First-principles data

A missing Ni atom in Ni2Si (Pnma) (site of multiplicity 4 and symmetry .m., lowest such form found) was studied in RPBE + dilute-defect thermodynamics with r2SCAN vibrations (remark: the same calculation in r2SCAN missed its lab check on diffusion in compounds), where its log₁₀ of the thermal-equilibrium defect concentration per lattice site at 400 °C at exact stoichiometry equals -6.3, its log10 of the equilibrium defect concentration per lattice site at 400 °C with 0.2 at.% excess Ni equals -7.6 and its log10 of the equilibrium defect concentration per lattice site at 400 °C with 0.2 at.% excess Si equals -2.5.